Formula  Space group  Case  Method  Result
Pt7Fe2  No. 189  -  DFT-r2SCAN  electronic DOS in a window of about ±0.2 eV centered on the Fermi energy 0.615 states/eV per atom; spin polarisation in the vicinity of the Fermi level -20.07 %; maximum local spin moment 3.384 μB
PdCo4  No. 139  -  MEAM (force field)  elastic stiffness constant C44 120.2 GPa; Poisson's ratio ν_H in the Hill approximation 0.295; polycrystalline longitudinal sound velocity 6.134 km s⁻¹; S-wave velocity of the polycrystalline material 3.308 km s⁻¹; θ_D from elastic constants 482.2 K
Rb2CdGeSe4  I-4  on the lattice of K2CdGeSe4  DFT-HSE06  E_onset (α = 10 μm⁻¹) 3.394 eV; power reflection coefficient at 589 nm 15.84 %; index of refraction at 589 nm 2.322; k at 589 nm 0.000; index of refraction at 193 nm 2.424; k at 193 nm 1.449
Mo2Ti2WC5  No. 160  -  DFT-r2SCAN  E_f -0.38 eV atom⁻¹
UPdSb2  P4/nmm  -  BLYP  electronic DOS in a window of about ±0.4 eV centered on the Fermi energy 1.604 states/eV per atom; maximum local spin moment 1.901 μB
TaHf2B6  No. 191  -  WC  E_f -0.95 eV atom⁻¹
rhombohedral perovskite potassium niobate  -  -4.5% biaxial strain parallel to (11-20)  DFT-HSE06  electron effective mass 0.46 mₑ
IrHfSb  No. 131  -  DFT-r2SCAN  electronic DOS in a window of about ±0.4 eV centered on the Fermi energy 0.427 states/eV per atom; energy difference ΔE with respect to the F-43m ordered configuration 382.7 meV/atom
SrCu2O2  I41/amd  -  DFT-r2SCAN  hole effective mass m_h* harmonically averaged over directions 0.783 mₑ
CaNb2S6  C2/m  -3% uniaxial strain along [100], other dimensions held  DFT-HSE06  calculated VBM–CBM gap 1.58 eV
C2N4O4S3  C2/c  -  r2SCAN+rVV10  hole effective mass m_h* harmonically averaged over directions 2.840 mₑ
TiV5Cr2  I4/mmm  -  SevenNet-l3i5 (machine-learned potential)  E_f -0.02 eV atom⁻¹